DFT results

Crystal & Symmetry & Method & E_f [eV atom⁻¹] & measured \\
\hline
orthorhombic HgAg2SI2 & No. 36 & HSE06+D3 & -0.27 & - \\
Bi5Ti2O12 & C2/m & r²SCAN & -1.87 & - \\
Sr2Co2I & P63/mmc & r²SCAN & -0.47 & - \\
calcium ferrite-type Al2CaO4 & - & HSE & -3.12 & Al2CaO4 (amorphous): formation enthalpy -3.38 eV/atom (298 K, glass) \\
YScFe4 & F-43m & r²SCAN & -0.04 & - \\
tetragonal Sc2La2O & No. 123 & r²SCAN+rVV10 & -1.15 & - \\
monoclinic CuBSeS & No. 9 & r²SCAN & -0.31 & - \\
orthorhombic Cd2PdLa & No. 63 & r²SCAN & -0.64 & - \\
orthorhombic LaKSiO4 & No. 62 & r²SCAN & -3.14 & - \\
orthorhombic SnBe15Se8S8 & No. 42 & r²SCANh & -0.97 & - \\
hexagonal ZrScN & No. 187 & r²SCAN & -1.38 & - \\
cubic RuReTa2 & No. 225 & r²SCAN & -0.44 & - \\